Cu (Fm-3m), Ir$_{\mathrm{Cu}}$, 108-atom host supercell
functional: r2SCAN
atomic magnetic moment of iridium: 0.00 Bohr magnetons